Computed values

We ran r2SCAN+rVV10 on a free-standing (100) slab of monoclinic (P21/c) HfO₂ with 6 cation layers (with 2 HCl taken up on each face per 27 Å² cell) (remark: not checked against measurements) and found that its surface stress along the cell's 5.18 Å edge (positive if tensile) is -3.03 N/m, its surface stress perpendicular to the cell's 5.18 Å edge (positive if tensile) is 0.64 N/m and its magnitude of the shear surface stress along the cell's 5.18 Å edge is 0.01 N/m.